{"compound": "a single Re adatom on bare monoclinic HfO2(-111)", "system": "unreacted with the surface", "method": "rev-vdW-DF2", "remark": "the same calculation in r2SCAN+rVV10 missed its lab check; rests on an intact structure that is metastable against reacting with the surface", "adatom adsorption energy vs. free atom, sign chosen so that positive means bound [eV]": 2.19}
{"compound": "isolated Sb adatom on H-terminated 4H-SiC(0001) (one H per topmost Si)", "system": "unreacted with the surface", "method": "rev-vdW-DF2", "remark": "the same calculation in r2SCAN+rVV10 missed its lab check; rests on an intact structure that is metastable against reacting with the surface", "adatom adsorption energy vs. free atom, sign chosen so that positive means bound [eV]": 0.16}
{"compound": "a single Fe adatom on a free monolayer of MoS2, with one top S in 16 missing", "system": "unreacted with the surface", "method": "HSE06+D3(BJ)//r2SCAN+rVV10", "remark": "the same calculation in r2SCAN+rVV10 missed its lab check", "adatom adsorption energy vs. free atom, sign chosen so that positive means bound [eV]": 3.60}
{"compound": "individual platinum atom on otherwise adsorbate-free germanium (100) with rows of buckled dimers forming a p(2×2) structure", "system": "including any reaction with the surface", "method": "r2SCAN+rVV10", "remark": "this method missed its lab check; it reacts with the surface, and a lower structure may well be missing", "adatom adsorption energy vs. free atom, sign chosen so that positive means bound [eV]": 5.93}
{"compound": "a single Sb adatom on Co(0001)", "system": "unreacted with the surface", "method": "r2SCAN+rVV10", "remark": "this method missed its lab check", "adatom adsorption energy vs. free atom, sign chosen so that positive means bound [eV]": 3.98}
{"compound": "isolated Pd adatom on single-layer MoSe2", "system": "unreacted with the surface", "method": "rev-vdW-DF2", "remark": "the same calculation in r2SCAN+rVV10 missed its lab check", "adatom adsorption energy vs. free atom, sign chosen so that positive means bound [eV]": 2.17}
{"compound": "one adsorbed W atom on the bare (110) surface of RuAl", "system": "unreacted with the surface", "method": "RPBE", "remark": "the same calculation in r2SCAN+rVV10 missed its lab check", "adatom adsorption energy vs. free atom, sign chosen so that positive means bound [eV]": 5.70}
{"compound": "Mn monomer on Ir(111)", "system": "unreacted with the surface", "method": "r2SCAN+rVV10", "remark": "this method missed its lab check", "adatom adsorption energy vs. free atom, sign chosen so that positive means bound [eV]": 3.95}
{"compound": "lone Au adatom on W(110) with 0.5 ML of O preadsorbed at threefold hollows in a (2×1) pattern", "system": "unreacted with the surface", "method": "r2SCAN+rVV10", "remark": "this method missed its lab check", "adatom adsorption energy vs. free atom, sign chosen so that positive means bound [eV]": 3.49}
{"compound": "adsorbed Re monomer on clean NiSi(010) (Miller indices referred to the Pnma cell with shortest edge b)", "system": "including any reaction with the surface", "method": "r2SCAN+rVV10", "remark": "this method missed its lab check; it reacts with the surface, and a lower structure may well be missing; the thin slab distorts; the surface is metastable, as it has a lower form", "adatom adsorption energy vs. free atom, sign chosen so that positive means bound [eV]": 7.01}
{"compound": "one adsorbed Sn atom on the bare (110) surface of GaAs", "system": "unreacted with the surface", "method": "HSE06+D3(BJ)//r2SCAN+rVV10", "remark": "the same calculation in r2SCAN+rVV10 missed its lab check", "adatom adsorption energy vs. free atom, sign chosen so that positive means bound [eV]": 2.73}